Computed values

We ran DFT (LDA) on a bilayer of α-In2Se3-type In2S3 (fourfold side down) on α-In2Se3-type In2S3 (fourfold side up) sliding from AcBbA BcCaB to AcBbA CaAbC stacking (at +4% biaxial strain, sites lettered from the bottom, anions in capitals) (remark: the same calculation in r2SCAN+rVV10 missed its lab check) and found that its width of a shear stacking boundary according to the Frenkel-Kontorova model is 2.71 nm.